Computed values

hexagonal Be2Nb [P63/mmc, hexagonal] by r²SCAN => formation energy -0.22 eV atom⁻¹ [measured: Be2Nb (Fd-3m): formation enthalpy -14.6 kcal/mol (298 K)]
BaCoN [Pnma] by r²SCAN => crystallographic density Dx 5.60 g/cm³, formation energy with respect to competing phases -55 meV atom⁻¹, cohesive energy of the solid 4.38 eV atom⁻¹, density of states at the Fermi level 0.28 per eV per atom
monoclinic BiPbCs2As [C2/m, monoclinic] by r²SCAN => formation energy -0.41 eV atom⁻¹
L12 MnPd3 [Pm-3m] by r²SCAN => formation energy -0.36 eV atom⁻¹